A two-dimensional crystal of Ge₂TeS₂Se was studied in DFT-PBE (remark: doubtful), where its density of electronic states g(E) within roughly 0.2 eV on either side of the Fermi level equals 0.303 states/eV per atom.

Within DFT-PBEsol, rhodium (under an applied pressure of 6 GPa) is found to have a density of electronic states g(E) within roughly 0.2 eV on either side of the Fermi level of 1.228 states/eV per atom and an avg. Fermi velocity vF of 6.368 10⁵ m/s.

hexagonal Mn₂BiAs (space group P6̄m2) was studied in DFT-PBEsol, where its density of electronic states g(E) within roughly 0.2 eV on either side of the Fermi level equals 0.547 states/eV per atom, its avg. Fermi velocity vF equals 3.989 10⁵ m/s, its degree of spin polarisation around EF equals 8.34 % and its largest local magnetic moment (spin contribution) equals 2.893 μB.

tetragonal NdPd₂Si₂ (space group I4/mmm) (+2.4% biaxial strain in (001), no Poisson relaxation) was studied in WC, where its density of electronic states g(E) within roughly 0.2 eV on either side of the Fermi level equals 3.449 states/eV per atom, its degree of spin polarisation around EF equals 81.76 % and its largest local magnetic moment (spin contribution) equals 3.223 μB.

Within SCAN, Hf3CN (space group R3m) is found to have a density of electronic states g(E) within roughly 0.2 eV on either side of the Fermi level of 0.549 states/eV per atom.

orthorhombic TiW₅ (space group Cmmm) was studied in SCAN, where its density of electronic states g(E) within roughly 0.2 eV on either side of the Fermi level equals 0.466 states/eV per atom.

monoclinic PtPd₂NiGe₄ (space group Pm) was studied in AM05, where its density of electronic states g(E) within roughly 0.2 eV on either side of the Fermi level equals 0.298 states/eV per atom.

Within DFT (LDA), hexagonal TaNbN₂ (space group P6̄m2) ((0001) biaxial strain, ε = -3.6%) is found to have a density of electronic states g(E) within roughly 0.2 eV on either side of the Fermi level of 0.065 states/eV per atom.

Within DFT-PBEsol, tetragonal barium iron niobate (space group P4/mmm) ((110) biaxial strain, ε = -1.6%) is found to have a density of electronic states g(E) within roughly 0.2 eV on either side of the Fermi level of 0.266 states/eV per atom, a degree of spin polarisation around EF of -36.55 %, a largest local magnetic moment (spin contribution) of 3.175 μB, an elastic strain energy of 5.932 meV atom⁻¹ and an average in-plane normal stress (+ tensile, − compressive) of -4.326 GPa.

Ni3Sn-type LaAl3 (space group P63/mmc) was studied in DFT-PBEsol, where its density of electronic states g(E) within roughly 0.2 eV on either side of the Fermi level equals 0.319 states/eV per atom.

Within DFT-PBE, tetragonal SnH (space group P4₂/mmc) is found to have a density of electronic states g(E) within roughly 0.2 eV on either side of the Fermi level of 0.315 states/eV per atom and an avg. Fermi velocity vF of 10.38 10⁵ m/s.

Within DFT-r2SCAN, cubic Laves phase LaNi₂ ((001) biaxial strain, ε = -4.5%) is found to have a density of electronic states g(E) within roughly 0.2 eV on either side of the Fermi level of 0.548 states/eV per atom, an elastic strain energy of 29.15 meV atom⁻¹ and an average in-plane normal stress (+ tensile, − compressive) of -6.960 GPa.

Within TPSS, trigonal InAu₂Sb₃ (space group P3m1) (under an applied pressure of 1.5 GPa) is found to have a density of electronic states g(E) within roughly 0.2 eV on either side of the Fermi level of 0.495 states/eV per atom.

layered perovskite Sr₂MoO₄ was studied in DFT-r2SCAN, where its density of electronic states g(E) within roughly 0.2 eV on either side of the Fermi level equals 0.341 states/eV per atom.

shandite Ni₃Sn₂S₂ was studied in DFT-PBE, where its density of electronic states g(E) within roughly 0.2 eV on either side of the Fermi level equals 0.530 states/eV per atom.

tetragonal La₆CdInC₂ (space group P4/mmm) was studied in AM05, where its density of electronic states g(E) within roughly 0.2 eV on either side of the Fermi level equals 1.015 states/eV per atom.

Within WC, CsCl-type RuNb is found to have a density of electronic states g(E) within roughly 0.2 eV on either side of the Fermi level of 1.594 states/eV per atom and an avg. Fermi velocity vF of 3.080 10⁵ m/s.

tetragonal ZrCu (space group P4/nmm) was studied in DFT-PBEsol, where its density of electronic states g(E) within roughly 0.2 eV on either side of the Fermi level equals 0.587 states/eV per atom and its avg. Fermi velocity vF equals 4.963 10⁵ m/s.

orthorhombic Co₂Cu₂Al (space group Imm2) (uniaxial strain ∥ [100]: -1.5%, transverse dimensions constant) was studied in DFT-PBEsol, where its density of electronic states g(E) within roughly 0.2 eV on either side of the Fermi level equals 0.647 states/eV per atom, its degree of spin polarisation around EF equals -40.05 %, its largest local magnetic moment (spin contribution) equals 1.571 μB and its elastic strain energy equals 3.053 meV atom⁻¹.

Within SCAN, monoclinic LiAgFeTe₂ (space group C2/m) (under an applied pressure of 6 GPa) (remark: not the ground state) is found to have a density of electronic states g(E) within roughly 0.2 eV on either side of the Fermi level of 0.348 states/eV per atom, a degree of spin polarisation around EF of -21.88 % and a largest local magnetic moment (spin contribution) of 2.899 μB.

Within LAK, orthorhombic PdNiGe₂ (space group Pmn2₁) (+2% uniaxial strain parallel to [001]) is found to have a density of electronic states g(E) within roughly 0.2 eV on either side of the Fermi level of 0.296 states/eV per atom.

tetragonal Ni₈CO (space group P4/mmm) (ferromagnetic configuration) was studied in DFT-r2SCAN, where its density of electronic states g(E) within roughly 0.2 eV on either side of the Fermi level equals 0.951 states/eV per atom, its degree of spin polarisation around EF equals -62.38 % and its largest local magnetic moment (spin contribution) equals 0.818 μB.

Within vdW-DF2, trigonal WNb₂C₃ (space group P3̄m1) ((0001) biaxial strain, ε = -1%) is found to have a density of electronic states g(E) within roughly 0.2 eV on either side of the Fermi level of 0.427 states/eV per atom.

Within DFT (LDA), hexagonal ScAl₂As₃ (space group P6̄m2) is found to have a density of electronic states g(E) within roughly 0.2 eV on either side of the Fermi level of 0.239 states/eV per atom.